Calculated properties

crystal & space group & method & remark & enthalpy of formation [eV/atom] \\
\hline
ZrSe$_2$ & #14 & rev-vdW-DF2 & doubtful: it includes the strain energy of another functional's geometry & -1.28 \\